{"compound": "Tb2ErTm3", "space_group": "C2/c", "system": "neutral erbium vacancy (VEr), Er-rich chemical potentials", "method": "r²SCAN", "change in net magnetisation with 4f moments omitted [μB]": 0.5}